Crystal	Space group	System	Method	Remark	Result
Ti2GaC MAX phase	P63/mmc	-	LAK	-	density of states within about 0.2 eV of the Fermi energy 0.315 states/eV per atom
ScIr2Cd	Fm-3m	-	DFT (LDA)	-	density of states within about 0.2 eV of the Fermi energy 0.534 states/eV per atom; mean Fermi velocity ⟨v_F⟩ 5.881 10⁵ m/s
ZnMn2TiO6	R3	-	DFT (r2SCAN)	-	modulus of rigidity (Hill average) 67.72 GPa; VRH Young's modulus 180.6 GPa; C11 329.7 GPa; C12 147.8 GPa; C13 110.4 GPa; C33 252.1 GPa
tetragonal Mo2FePt9	P4/mmm	on the lattice of Cr2FePt9	DFT (PBEsol)	doubtful	net magnetic moment μ 0.17 Bohr magnetons per atom
tetragonal Os4Au5	I4/mmm	-	DFT (PBEsol)	-	density of states within about 0.2 eV of the Fermi energy 0.819 states/eV per atom; modulus of rigidity (Hill average) 81.99 GPa; VRH Young's modulus 221.0 GPa; C11 306.6 GPa; C12 185.6 GPa; C13 207.6 GPa
tetragonal ScAu2O4	I41/a	-	DFT (r2SCAN)	-	atomic volume 11.9 Å3/atom
monoclinic Mg3In2P4	C2/c	at 6 GPa	vdW-DF3-opt1	-	harmonic average of the effective mass of holes over crystal directions 0.481 m₀
monoclinic Ga2AlPS3	Cm	-	DFT (r2SCAN)	-	enthalpy of formation -0.85 eV/atom
tetragonal Pt3Ni	P4/mmm	+1.6% uniaxial strain along [001]	WC	-	net magnetic moment μ 0.35 Bohr magnetons per atom
tetragonal Pb2VO4	I4/mmm	-	DFT (PBEsol)	-	net magnetic moment μ 0.13 Bohr magnetons per atom
triclinic C16H30Si2	P-1	at 0.5 GPa	r²SCAN+D4	doubtful	CBM effective mass 6.29 m₀
tetragonal Ag2Bi2ZrO4Se2	I4/mmm	-0.75% biaxial strain in the (001) plane	DFT (r2SCAN)	-	CBM effective mass 0.25 m₀
hexagonal MgLu2B6	P63/mmc	-	DFT (r2SCAN)	-	density of states within about 0.4 eV of the Fermi energy 0.243 states/eV per atom; energy per atom referenced to the P6/mmm-ordered phase with 67% unlike pairs 20.78 meV per atom
RbAuF4	P4/mmm	at 10 GPa	DFT (r2SCAN)	-	density of states within about 0.2 eV of the Fermi energy 0.145 states/eV per atom
NaInSe2	I-42d	-	PET-MAD-S 1.6+D3(BJ) (machine-learned potential)	-	C11 51.90 GPa; C12 25.70 GPa; C13 26.93 GPa; C33 22.19 GPa; C44 11.88 GPa
triclinic C18H10Cl2O2Se2	P-1	at 2 GPa	rVV10	-	CBM effective mass 3.82 m₀
orthorhombic Co3Al2B2	Cmmm	-	HISS	-	theoretical E_gap 0.00 eV
trigonal ordered CrS1.5Se0.5	P3m1	-0.5% biaxial strain in the (0001) plane	HSE12	-	theoretical E_gap 0.89 eV
Ba5Si	P4/mmm	-	HSEsol	-	theoretical E_gap 0.00 eV
tetragonal MnFe2Pt9	P4/mmm	-	PBEsol+DMFT	not the ground state	theoretical E_gap 0.00 eV
orthorhombic Mo3NbCN3	Amm2	-	DFT (PBEsol)	-	enthalpy of formation -0.47 eV/atom
TiAl2	Cmmm	+6.75% shear strain between [001] and [010]	DFT (PBEsol)	-	density of states within about 0.2 eV of the Fermi energy 0.461 states/eV per atom; energy relative to the unstrained structure 23.15 meV per atom; σ_shear 7.093 GPa
CeNI	-	two-dimensional crystal	DFT (r2SCAN)	-	CBM depth below vacuum 4.93 eV
GaAl3N2P2	P3m1	+0.75% biaxial strain in the (11-20) plane	MACE-MPA-0 (machine-learned potential)	-	atomic volume 15.7 Å3/atom